Computed values

hexagonal Zr6GaBi2 (space group #189), Zr_{Bi}[0] center, supercell of 27 atoms by N12 => density of states within about 0.4 eV of the Fermi level 0.772 states/eV per atom
monoclinic W5Mo4 (space group #12) by r2SCAN => shortest distance between two atoms 2.734 Å
SnSi4C5 (space group R3m), P substituting for Si (site 1 of 4), 6.25% P by r2SCAN => calculated widest gap near the Fermi level 0.782 eV, calculated gap between filled and empty levels 0.000 eV
K8Na3Tl13 (space group R-3m), neutral K vacancy (16-fold site), 24-atom cell, from the pure elements by HSE06 (remark: doubtful: it includes the strain energy of another functional's geometry) => formation energy 0.94 eV
Hf3VSe6Te2 (space group Pm), sheet, 2 layers by r2SCAN => work function 5.61 eV
tetragonal Pt5Ni4Cu (space group #123), (110)-oriented surface, 5.7-Å-thick slab by r2SCAN => mean distance to the nearest neighbour 2.578 Å, distance between the film's outermost nuclei 3.784 Å, shortest distance between two atoms 2.552 Å
triclinic K2Ag2TiS4 (space group #1) by LDA => volume 22.5 Å³/atom
monoclinic SrCa4O5 (space group #12), P_{O} center (next to 4 Ca and 2 Sr), 1 of 15 replaced by AM05 => net spin moment of the cell 0.999 μB, largest spin moment on one atom 0.312 μB
wurtzite-stannite CZTS, Nb_{Sn} center, 1 of 4 replaced by PBEsol => substitution energy -0.49 eV
B2 rhodium aluminide, Li_{Al} center, 1 of 16 replaced by WC => density of states within about 0.4 eV of the Fermi level 0.199 states/eV per atom
NiAs-type aluminum phosphide (space group #194), Ir_{Al} center, 6.25% Ir substitution by PBEsol => density of states within about 0.4 eV of the Fermi level 0.153 states/eV per atom
triclinic ZrTiMoO6 (space group #1) by vdW-DF => net magnetic moment 0.22 μB/atom
orthorhombic Ga6P4SbAs (space group #21) by HSE06 => lattice constant a 5.611 Å, lattice constant b 16.84 Å, lattice constant c 5.611 Å
YInSe3 (space group P3m1), neutral In vacancy, 35-atom cell by SCAN+rVV10 (remark: doubtful) => net spin moment of the cell 0.250 μB, largest spin moment on one atom 0.075 μB
Ba12Al2Zn (space group I4/m) by PET-OMAD-S (machine-learned potential) => shear modulus (Hill average) 7.21 GPa, Young's modulus (Hill average) 17.23 GPa, elastic constant C11 14.69 GPa, elastic constant C12 6.41 GPa, elastic constant C13 4.73 GPa, elastic constant C33 25.42 GPa
hexagonal HfCuZn (space group #189), (10-10)-oriented surface, 17.5-Å-thick slab by HSE06 (remark: doubtful: it includes the strain energy of another functional's geometry) => surface energy 2.25 J/m2